HSEsol predicts that a neutral Ru vacancy (next to 6 Ru, 7 Si and 1 Ti) in TiRu6Si5 (space group C2/m) (36-atom cell) has a density of electronic states g(E) within roughly 0.4 eV on either side of the Fermi level of 0.162 states/eV per atom. rev-vdW-DF2 gives Ag₅Sc₆Sn (space group #71) a density of electronic states g(E) within roughly 0.4 eV on either side of the Fermi level of 1.037 states/eV per atom. DFT (PBEsol) predicts that substitutional germanium on the aluminum site (Ge_Al) in Ag₂AlCa₅ (space group #69) (1/4 substitution) has a density of electronic states g(E) within roughly 0.4 eV on either side of the Fermi level of 0.695 states/eV per atom. r2SCAN+D3(BJ) gives CaLaN₄ (space group #5) a density of electronic states g(E) within roughly 0.4 eV on either side of the Fermi level of 0.447 states/eV per atom. HSE03 gives Cd substituting for In in HfZrInAl (space group P4mm) (1 in 8) a density of electronic states g(E) within roughly 0.4 eV on either side of the Fermi level of 0.576 states/eV per atom. r2SCAN+D3(BJ) predicts that Al₉Cu₄Pt₂ (space group #146) has a density of electronic states g(E) within roughly 0.4 eV on either side of the Fermi level of 0.217 states/eV per atom. DFT (r2SCAN) predicts that substitutional platinum on the ruthenium site (Pt_Ru) (next to 3 Sb and 6 U) in RuSbU (space group #189) (1/9 substitution) has a density of electronic states g(E) within roughly 0.4 eV on either side of the Fermi level of 0.873 states/eV per atom, a degree of spin polarisation around E_F of 68.43 %, a net spin magnetic moment per cell of 21.27 μB and a largest on-site spin moment of 2.360 μB. hybrid DFT (HSE06) gives Ni substituting for Rh (4-fold site) in Mg2Rh5AlB2 (space group P4/mbm) (5% Ni) (remark: doubtful: differences from other cells or methods may come from unequal k-meshes, smearings or other settings) a density of electronic states g(E) within roughly 0.4 eV on either side of the Fermi level of 0.214 states/eV per atom. r2SCAN+D3(BJ) predicts that MgPdTi (space group #129) has a density of electronic states g(E) within roughly 0.4 eV on either side of the Fermi level of 0.549 states/eV per atom. DFT (PBEsol) gives a neutral iridium antisite on the platinum site (Ir_Pt) in Ir₇Pt (space group #225) (periodic cell with 32 atoms) a density of electronic states g(E) within roughly 0.4 eV on either side of the Fermi level of 1.000 states/eV per atom. WC gives substitutional beryllium on the aluminum site (Be_Al) (site 1 of 2) in D022 Al₃Nb (dopant: Be, 16.7%) a density of electronic states g(E) within roughly 0.4 eV on either side of the Fermi level of 0.324 states/eV per atom. r2SCAN+D3(BJ) predicts that a neutral S vacancy (site 3 of 8) in SnZrNb2S8 (space group P3m1) (48-atom cell) has a density of electronic states g(E) within roughly 0.4 eV on either side of the Fermi level of 0.430 states/eV per atom.